According to DFT (PBE), Sn substituting for Sb in In2Al2As3Sb [R3m] (1 in 4) (remark: doubtful: the moment doesn't fit the electron count, so bands are partly filled on this k-mesh) has a M$_{tot}$ per cell of 0.630 μ_B and a largest atomic spin magnetic moment of 0.208 μ_B.